{"formula": "Y3MnAlPS6", "sg": "P1", "case": "well-separated dopants", "xc": "DFT-PBEsol", "remark": "not the ground state", "E(pair) − E(isolated defects) [eV]": -0.022}
{"formula": "LiPb5Cd2Te8", "sg": "P1", "case": "dopants close together", "xc": "DFT-PBEsol", "remark": "doubtful", "E(pair) − E(isolated defects) [eV]": 0.145}
{"formula": "CdMo11Ir4", "sg": "P1", "case": "middle pair", "xc": "DFT-HSE06", "remark": "doubtful: it includes the strain energy of another functional's geometry", "E(pair) − E(isolated defects) [eV]": 0.452}
{"formula": "Y4Zn2Ge2AsN7", "sg": "Pm", "case": "far pair", "xc": "r2SCAN-L", "remark": "doubtful: it includes the strain energy of another functional's geometry", "E(pair) − E(isolated defects) [eV]": 1.109}
{"formula": "Pb4Cd2Sn2AsTe7", "sg": "Cm", "case": "far pair", "xc": "DFT (LDA)", "E(pair) − E(isolated defects) [eV]": -0.026}
{"formula": "W4SiSe7", "sg": "Cm", "case": "well-separated dopants", "xc": "rVV10", "remark": "doubtful", "E(pair) − E(isolated defects) [eV]": -0.080}
{"formula": "K6Pt3Ge2C16N18", "sg": "P1", "case": "close pair", "xc": "PET-OMAD-S (machine-learned potential)", "E(pair) − E(isolated defects) [eV]": -0.015}
{"formula": "Al2Fe25", "sg": "R-3m", "case": "well-separated dopants", "xc": "TM", "remark": "doubtful: it includes the strain energy of another functional's geometry", "E(pair) − E(isolated defects) [eV]": 1.971}
{"formula": "Ca3Ta3WN7Cl", "sg": "Cm", "case": "dopants close together", "xc": "DFT (LDA)", "remark": "doubtful: it includes the strain energy of another functional's geometry", "E(pair) − E(isolated defects) [eV]": -3.817}
{"formula": "Ca5LaAg4Ga2", "sg": "I4mm", "case": "well-separated dopants", "xc": "DFT-HSE06", "remark": "doubtful: it includes the strain energy of another functional's geometry", "E(pair) − E(isolated defects) [eV]": -0.366}
{"formula": "FeGe5N6O3", "sg": "P1", "case": "well-separated dopants", "xc": "r2SCAN+rVV10", "remark": "doubtful: it includes the strain energy of another functional's geometry", "E(pair) − E(isolated defects) [eV]": -0.242}
{"formula": "BeZn8Te9", "sg": "Cm", "case": "dopants close together", "xc": "PET-MAD-S 1.6+D3(BJ) (machine-learned potential)", "E(pair) − E(isolated defects) [eV]": 0.013}
{"formula": "Y7AuO12", "sg": "P1", "case": "close pair", "xc": "GAM", "remark": "doubtful: it includes the strain energy of another functional's geometry", "E(pair) − E(isolated defects) [eV]": -1.269}
{"formula": "Ca7Mg2SN5", "sg": "P1", "case": "close pair", "xc": "DFT-PBEsol", "remark": "doubtful: the reference from which the result counts may be unsound", "E(pair) − E(isolated defects) [eV]": 0.287}
{"formula": "Zn2Pt19Ag15", "sg": "Cm", "case": "well-separated dopants", "xc": "DFT-HSE06", "remark": "doubtful: it includes the strain energy of another functional's geometry", "E(pair) − E(isolated defects) [eV]": -0.196}
{"formula": "Ba4Mg2AsO5", "sg": "P1", "case": "well-separated dopants", "xc": "DFT-r2SCAN", "E(pair) − E(isolated defects) [eV]": -3.150}
{"formula": "Mg8PSe7", "sg": "Cm", "case": "far pair", "xc": "PBEsol+SOC", "remark": "doubtful: it includes the strain energy of another functional's geometry", "E(pair) − E(isolated defects) [eV]": -0.035}
{"formula": "YHf5In8", "sg": "Cmmm", "case": "dopants close together", "xc": "PET-OMat-S (machine-learned potential)", "remark": "doubtful: the result may have an error that comes from the set-up or the analysis", "E(pair) − E(isolated defects) [eV]": -0.298}
{"formula": "Mg5InY8Ga2", "sg": "I4mm", "case": "far pair", "xc": "DFT-HSE06", "remark": "doubtful: it includes the strain energy of another functional's geometry", "E(pair) − E(isolated defects) [eV]": 0.137}
{"formula": "In2Ga6AsSe7", "sg": "P1", "case": "far pair", "xc": "SCAN+rVV10", "remark": "doubtful: it includes the strain energy of another functional's geometry", "E(pair) − E(isolated defects) [eV]": -0.188}
{"formula": "Ni7AgB4", "sg": "Amm2", "case": "far pair", "xc": "HSE12s", "remark": "doubtful: it includes the strain energy of another functional's geometry", "E(pair) − E(isolated defects) [eV]": -0.327}
{"formula": "Nb2Pt2S7Br", "sg": "Cm", "case": "well-separated dopants", "xc": "rVV10", "E(pair) − E(isolated defects) [eV]": 0.873}
{"formula": "Ca2Hf2Ge2O9Cl", "sg": "P1", "case": "well-separated dopants", "xc": "PET-MAD-S 1.6 (machine-learned potential)", "remark": "doubtful: the cells may differ in a second way, such as a distortion that only some of them made, so their differences needn't come from the stated change", "E(pair) − E(isolated defects) [eV]": 0.274}
{"formula": "Ti4In9Hg", "sg": "Pm", "case": "far pair", "xc": "r2SCAN+SOC", "remark": "doubtful: it includes the strain energy of another functional's geometry", "E(pair) − E(isolated defects) [eV]": 0.023}